Calculated properties

DFT (PBEsol) predicts that Sn3Rh3Zr3LiNa2 (No. 44) has an isotropic aggregate VS of 2.835 km s⁻¹ and a Debye temperature from elastic constants of 363.9 K.